Computed values

La2O2Se (P-3m1) was studied in r2SCAN+D4, where its crystallographic density D_x equals 6.25 g/cc and its energy relative to competing phases equals -115 meV per atom.
TiWP2 (Imm2) was studied in r²SCAN, where its crystallographic density D_x equals 8.29 g/cc, its energy relative to competing phases equals -9 meV per atom, its atomization energy per atom equals 5.74 eV per atom and its density of states at the Fermi level equals 0.08 per eV per atom.
Within r²SCAN, Zr12Al12C4S (R3m) (NM calculation) is found to have a crystallographic density D_x of 5.07 g/cc, an atomization energy per atom of 5.69 eV per atom and a density of states at the Fermi level of 0.467 per eV per atom.
Within r²SCAN, Mg2MnIr5B2 (P4/mbm) is found to have a crystallographic density D_x of 13.97 g/cc, an energy relative to competing phases of -31 meV per atom, an atomization energy per atom of 5.98 eV per atom and a density of states at the Fermi level of 0.28 per eV per atom.
Within r2SCAN+U+rVV10, Zr4VO8 (C2) is found to have a crystallographic density D_x of 5.34 g/cc, an energy relative to competing phases of 410 meV per atom and a density of states at the Fermi level of 0.19 per eV per atom.
BaCaHf2O6 (I4mm) was studied in r²SCAN, where its crystallographic density D_x equals 7.34 g/cc, its energy relative to competing phases equals 76 meV per atom and its atomization energy per atom equals 6.97 eV per atom.
In4SnSb4 (I4/m) was studied in r2SCAN+rVV10, where its crystallographic density D_x equals 7.07 g/cc, its energy relative to competing phases equals 287 meV per atom, its atomization energy per atom equals 2.70 eV per atom and its density of states at the Fermi level equals 0.56 per eV per atom.
Bi12MnTa3O28 (P1) was studied in r²SCAN, where its crystallographic density D_x equals 9.18 g/cc, its energy relative to competing phases equals 33 meV per atom and its atomization energy per atom equals 4.82 eV per atom.
Nb2Se2S (P21/m) was studied in r2SCAN+D4, where its crystallographic density D_x equals 6.36 g/cc, its energy relative to competing phases equals 34 meV per atom and its density of states at the Fermi level equals 0.37 per eV per atom.
In the lab, SrY2O4 (Pnma) shows a density of 5.28 g/cm³ (polycrystal, 298 K, 98.8% dense, geometric measurement). SrY2O4 (Pnma) was studied in r2SCAN+rVV10, where its crystallographic density D_x equals 5.40 g/cc, its energy relative to competing phases equals -20 meV per atom and its atomization energy per atom equals 6.82 eV per atom.
Experiment gives Cd4GeSe6 (Cc) a density of 5.75 g/cm³ (monoclinic, calculated from X-ray cell). Cd4GeSe6 (Cc) was studied in r2SCAN+rVV10, where its crystallographic density D_x equals 5.69 g/cc, its energy relative to competing phases equals 1 meV per atom and its atomization energy per atom equals 2.94 eV per atom.
Within r2SCAN+U, Y3U2O10 (C2/m) is found to have a crystallographic density D_x of 7.94 g/cc and an energy relative to competing phases of 11 meV per atom.